DFT results

Au3In in Pmmn was studied in r2SCAN meta-GGA, where its reflectance (λ = 450 nm) equals 63 %, its reflectance (λ = 550 nm) equals 61 %, its reflectance (λ = 633 nm) equals 63 % and its reflectance (λ = 650 nm) equals 66 %.
Within r2SCAN meta-GGA, Hf2CoAs2 in P6_3/mmc is found to have a reflectance (λ = 450 nm) of 51 %, a reflectance (λ = 550 nm) of 52 %, a reflectance (λ = 633 nm) of 57 % and a reflectance (λ = 650 nm) of 57 %.
Ca2As2Te in I4/mmm was studied in r2SCAN+rVV10, where its reflectance (λ = 450 nm) equals 24 %, its reflectance (λ = 550 nm) equals 62 %, its reflectance (λ = 633 nm) equals 67 % and its reflectance (λ = 650 nm) equals 67 %.
Within r2SCAN+rVV10, SrAu2Te2 in P-3m1 is found to have a reflectance (λ = 450 nm) of 39 %, a reflectance (λ = 550 nm) of 35 %, a reflectance (λ = 633 nm) of 34 % and a reflectance (λ = 650 nm) of 34 %.
Within r2SCAN meta-GGA, FeNi2Au in I4/mmm is found to have a reflectance (λ = 450 nm) of 65 %, a reflectance (λ = 550 nm) of 67 %, a reflectance (λ = 633 nm) of 68 % and a reflectance (λ = 650 nm) of 68 %.
Within r2SCAN meta-GGA, CaMg4Ir in Pmma is found to have a reflectance (λ = 450 nm) of 52 %, a reflectance (λ = 550 nm) of 58 %, a reflectance (λ = 633 nm) of 66 % and a reflectance (λ = 650 nm) of 67 %.
Hf5MnRh4 in P4/mmm was studied in r2SCAN meta-GGA, where its reflectance (λ = 450 nm) equals 43 %, its reflectance (λ = 550 nm) equals 43 %, its reflectance (λ = 633 nm) equals 50 % and its reflectance (λ = 650 nm) equals 52 %.
Within r2SCAN meta-GGA, Ca2ZnGa in Amm2 is found to have a reflectance (λ = 450 nm) of 55 %, a reflectance (λ = 550 nm) of 52 %, a reflectance (λ = 633 nm) of 66 % and a reflectance (λ = 650 nm) of 66 %.